silicon monoarsenide (P-3m1, No. 164) was studied in r2SCAN meta-GGA, where its ΔH_f equals -0.10 eV per atom.

Within r2SCAN+D4, CuBr (Pm-3m) is found to have a ΔH_f of 0.19 eV per atom. Experiment gives CuBr (F-43m) a formation enthalpy of -104.6 kJ/mol, or -0.5421 eV/atom (298 K).

KBiFeOsO6 (R3, No. 146) was studied in r2SCAN meta-GGA, where its ΔH_f equals -1.43 eV per atom.

half-Heusler LiAlSi was studied in DFT (PBE), where its ΔH_f equals -0.22 eV per atom.

Within r2SCAN meta-GGA, NaAgF6 (R-3, No. 148) is found to have a ΔH_f of -1.44 eV per atom.

MgMnTc2O6 (R3, No. 146) was studied in r2SCAN+U, where its ΔH_f equals -2.06 eV per atom.

Mg2BeP2 (I-42d) was studied in HSE06 hybrid DFT, where its ΔH_f equals -0.62 eV per atom.

Cs2HfO3 (Cmcm, No. 63) was studied in r2SCAN meta-GGA, where its ΔH_f equals -2.70 eV per atom.